First-principles data

When HfCl4 adsorbed on a full inhibitor layer of (dimethylamino)dimethyl(3,3,3-trifluoropropyl)silane (bound by SiMe2(C2H4CF3)(NMe2) → SiC7H15NF3* + ½ H2; 1.9 per nm²), less one molecule per cell, on clean Ru(0001) (A = 1.57 nm² per cell) is calculated with r²SCAN+rVV10, the minimum interatomic distance between Cl of the adsorbed molecule and Ru of the substrate surface is 2.45 angstrom, the minimum interatomic distance between Hf of the adsorbed molecule and Ru of the substrate surface is 2.55 angstrom, the Hf height of the precursor above the pristine layer's top heavy atom is -3.3 angstrom and the net QTAIM (Bader) charge of the adsorbed species is -0.46 e.

When HfCl4 adsorbed on a full inhibitor layer of butanethiol (bound by BuSH + OH* → C4H9S* + H2O; 3.8 per nm²), less one molecule per cell, on disordered RuO$_{2}$/Ru(0001) with 3.8 OH nm⁻², a stand-in for ruthenium's native oxide (A = 1.57 nm² per cell) is calculated with r²SCAN+rVV10 (remark: one patch of a glass that a learned potential made; the reference layer relaxed to a lower form), the minimum interatomic distance between Cl of the adsorbed molecule and Ru of the substrate surface is 2.52 angstrom, the minimum interatomic distance between Hf of the adsorbed molecule and O of the substrate surface is 2.05 angstrom, the Hf height of the precursor above the pristine layer's top heavy atom is -2.1 angstrom and the net QTAIM (Bader) charge of the adsorbed species is -0.05 e.